Simulation summary

Crystal  Space group  Functional  Remark  Result
Sn4Zn3CuBa2  P-4m2, no. 115  DFT-r2SCAN  -  plasma frequency 3.68 eV; Fermi velocity vF (rms) 6.82 ×10⁵ m/s; product of electrical resistivity ρ and carrier mean free path λ 26.4 ×10⁻¹⁶ Ω m²; min. plasma freq. 2.92 eV; largest intraband plasma frequency 4.01 eV; figure of merit ρλ along the optimal transport axis 22.4 ×10⁻¹⁶ Ω m²
Ga3RhY2  P6_3/mmc, no. 194  DFT-r2SCAN  -  Y 4d orbital occupancy per atom 2.1; occupied Y 4d band center relative to the Fermi level -2.49 eV; Rh 4d orbital occupancy per atom 8.3; occupied Rh 4d band center relative to the Fermi level -2.88 eV; Ga 4s orbital occupancy per atom 1.0; occupied Ga 4s band center relative to the Fermi level -7.02 eV
Cu3Zn2  R-3m  DFT-r2SCAN  -  enthalpy of formation -0.05 eV atom⁻¹
Sn4Pd3RhBa2  P-4m2, no. 115  DFT-r2SCAN  -  Ba 5p orbital occupancy per atom 6.0; occupied Ba 5p band center relative to the Fermi level -13.47 eV; Rh 4d orbital occupancy per atom 8.6; occupied Rh 4d band center relative to the Fermi level -2.13 eV; Pd 4d orbital occupancy per atom 9.4; occupied Pd 4d band center relative to the Fermi level -3.16 eV
Sn3IrRh2La3  P-62m, no. 189  DFT-r2SCAN  -  mean Bader charge on lanthanum atoms 1.42 e; mean Bader charge on rhodium atoms -1.29 e; mean Bader charge on iridium atoms -1.48 e; mean Bader charge on tin atoms -0.07 e
Sc3Pd2AuIn3  P-62m  DFT-r2SCAN  -  Pd–In nearest-neighbor distance 2.78 angstrom; Au–In nearest-neighbor distance 2.79 angstrom; Sc–Pd nearest-neighbor distance 2.93 angstrom
HoRbTe2  R-3m, no. 166  r²SCAN+rVV10  -  average volume of rubidium atoms by Bader partitioning 29.5 Å^3; average volume of holmium atoms by Bader partitioning 17.6 Å^3; average volume of tellurium atoms by Bader partitioning 49.0 Å^3
Sn2AuRhLa  P4/nmm, no. 129  DFT-r2SCAN  -  real relative permittivity (n² − k²) at 633 nm -1.8; imaginary permittivity ε″ at 633 nm 13
InMn8V3  P3m1, no. 156  DFT-r2SCAN  -  maximum spin moment within an atomic sphere 3.31 μB
ordered Sn0.8Ge0.2S  I4, no. 79  r²SCAN shifted to the HSE06 gap  -  long-wavelength index of refraction 4.69; high-frequency dielectric constant ε∞ 22.0; 589 nm refractive index 4.81; static electronic birefringence 0.505; Δn at 589 nm 0.469; photon energy at which the direct absorption coefficient reaches 1 μm⁻¹ 0.73 eV
Sn6Nb6Tb  P6/mmm, no. 191  DFT-r2SCAN  -  real relative permittivity (n² − k²) at 633 nm 2.0; imaginary permittivity ε″ at 633 nm 20
NbVMo2  Pmma  DFT-r2SCAN  -  average volume of niobium atoms by Bader partitioning 14.8 Å^3; average volume of vanadium atoms by Bader partitioning 11.1 Å^3; average volume of molybdenum atoms by Bader partitioning 18.1 Å^3
CuNi3Ca2Ge4  P-4m2, no. 115  DFT-r2SCAN  -  Ge 4p orbital occupancy per atom 3.3; occupied Ge 4p band center relative to the Fermi level -3.22 eV
PrHIBr  P-3m1, no. 164  r²SCAN+rVV10  4f levels left out  calculated direct band gap 3.69 eV; calculated E_gap with SO coupling 3.37 eV; calculated minimum vertical band gap in the presence of SOC 3.51 eV
Co6Zr3Ge2  Im-3m, no. 229  DFT-r2SCAN  -  Zr 4d orbital occupancy per atom 3.2; occupied Zr 4d band center relative to the Fermi level -2.26 eV; Co 3d orbital occupancy per atom 7.8; occupied Co 3d band center relative to the Fermi level -2.58 eV; Ge 4s orbital occupancy per atom 1.4; occupied Ge 4s band center relative to the Fermi level -9.82 eV
RhLaCaGe2  C2/m, no. 12  DFT-r2SCAN  -  product of resistivity and electron mean free path along the least favourable axis 87.8 ×10⁻¹⁶ Ω m²
Zn3Sc3N  Fd-3m, no. 227  DFT-r2SCAN  -  modulus of rigidity 84.4 GPa; Young modulus 202 GPa; Poisson's ratio 0.20; volumetric mass density 5.31 g/cm^3; bulk modulus under hydrostatic loading 112 GPa; Ranganathan–Ostoja-Starzewski anisotropy index 0.02
NiFeY2C  P4/mmm, no. 123  DFT-r2SCAN  -  Fe–C nearest-neighbor distance 1.83 angstrom; Y–C nearest-neighbor distance 2.45 angstrom; Y–Ni nearest-neighbor distance 3.06 angstrom
Cs4HTeI  I4mm, no. 107  r²SCAN+rVV10 shifted to the HSE06 gap  -  photon energy at which the direct absorption coefficient reaches 1 μm⁻¹ 2.95 eV; calculated blueshift of the absorption onset from the bandgap 0.05 eV; photon energy at which the direct absorption coefficient reaches 10 μm⁻¹ 3.69 eV; α_dir(589 nm) 0.00 per μm; η_max of an ideal 0.5 μm thick solar cell (direct transitions only) 4.9 %
Cu3RhF9  Cc  DFT-HSE06  -  calculated energy band gap 3.48 eV
Pd12La2Si7  P-3, no. 147  DFT-r2SCAN  -  Im ε_inter at ħω = 3 eV 10; Im ε_inter at ħω = 5 eV 8.0
U2N2Se  P-3m1, no. 164  DFT-r2SCAN  -  Se 4p orbital occupancy per atom 4.3; occupied Se 4p band center relative to the Fermi level -3.48 eV
Mg2Pd3Cu  P4/mmm  DFT-r2SCAN  -  bare intraband plasma frequency ħω_p 5.34 eV; smallest principal Drude plasma energy ħω_p 4.60 eV; −ε′/ε″ (633 nm) 0.71; fraction of incident sunlight absorbed by an opaque specimen 32 %; visible transmittance T_vis at a film thickness of 10 nm 32 %; hyperbolic bandwidth 0.00 eV
Y2NiPt4Si3  P-4m2  DFT-r2SCAN  -  Pt–Si nearest-neighbor distance 2.32 angstrom; Ni–Pt nearest-neighbor distance 2.45 angstrom; Y–Pt nearest-neighbor distance 3.11 angstrom
VSnCu13As2S16  Cc, no. 9  DFT-r2SCAN  -  enthalpy of formation -0.42 eV atom⁻¹
FeMn5Ge3  P6_3/mcm, no. 193  DFT-r2SCAN  -  average volume of manganese atoms by Bader partitioning 11.8 Å^3; average volume of iron atoms by Bader partitioning 12.6 Å^3; average volume of germanium atoms by Bader partitioning 17.6 Å^3
Zr8C4O3  C2/m, no. 12  DFT-r2SCAN  metallic, and in good metals electrons carry most of the heat  Wiedemann–Franz estimate of κe at room temperature 15 W/m·K; B/G 1.61; P-wave velocity VP 7.35 km s⁻¹; transverse speed of sound 4.28 km s⁻¹; mean sound speed 4.75 km s⁻¹; Debye temperature 595 K; theoretical minimum κL 1.6 W/m·K
ZnPd2Am2  Immm, no. 71  DFT-r2SCAN  -  magnetic polarization J 1.53 T; spin polarisation at the Fermi level 36 %
Cs3Rb2H5  C2/m  r²SCAN+rVV10  -  density of states effective mass for electrons 0.72 m₀; effective conduction band density of states (300 K) 1.5e+19 cm⁻³; splitting between the lowest and second-lowest conduction bands 0.35 eV; effective mass of a hole (m*h) 2.0 m₀; mh* (DOS) 2.8 m₀; effective density of states for holes at room temperature 1.1e+20 cm⁻³
ScCuGa  Pnma  DFT-r2SCAN  -  Cu–Ga nearest-neighbor distance 2.42 angstrom; Sc–Cu nearest-neighbor distance 2.86 angstrom
stannite-type SnFeAg2S4  -  GW (G0W0 from r²SCAN)  -  calculated direct band gap 0.84 eV; calculated E_gap with SO coupling 0.59 eV; Z(VBM) 0.61; quasi-particle pole strength at the conduction band bottom 0.73
ZnRu3Si2  P4/mmm, no. 123  DFT-r2SCAN  metallic, and in good metals electrons carry most of the heat  B/G 2.17; P-wave velocity VP 6.48 km s⁻¹; transverse speed of sound 3.46 km s⁻¹; mean sound speed 3.86 km s⁻¹; Debye temperature 493 K; theoretical minimum κL 1.4 W/m·K